compound  case  theory  remark  EB(Zn 2p) − ⟨EB(Zn 2p, defect-free film)⟩ [eV]
am-InGaZnO₄  Zn atom (neighbours O at 1.88, 1.98 and 2.06 Å; H at 1.71 Å; nearest metal Ga at 2.81 Å; 1.71 Å from the defect) at an O vacancy holding one H (charge +1; as H on metal; the missing O was bonded to 1 Ga and 2 Zn; nearest metals Zn at 1.9 Å, Zn at 2.1 Å, Ga at 2.1 Å, Zn at 2.8 Å and In at 3.3 Å)  HSE06 ΔSCF on r²SCAN geometries  not checked against measurements; a learned potential made the glass; includes a lasting rearrangement of the glass; without the cell's charged background, about 0.2 eV higher per unit of positive charge  0.37